zinc-blende SiC, N$_{\mathrm{i}}$ center, most favourable atomic arrangement for each defect charge
functional: HSE06
remark: not checked against measurements
relaxation volume (charge +2, Fermi level at the valence band top): 10.2 Å³
relaxation volume (charge +2, Fermi level at the conduction band bottom): 9.3 Å³
slope of the formation energy with tensile biaxial strain in the (001) plane (charge +2, Fermi level at the valence band top, minimum over orientations): -255 meV/%
slope of the formation energy with tensile biaxial strain in the (001) plane (charge +2, Fermi level at the valence band top, maximum over orientations): -76 meV/%
slope of the formation energy with tensile strain under uniaxial stress along [110] (charge +2, Fermi level at the valence band top, minimum over orientations): -135 meV/%
slope of the formation energy with tensile strain under uniaxial stress along [110] (charge +2, Fermi level at the valence band top, maximum over orientations): -31 meV/%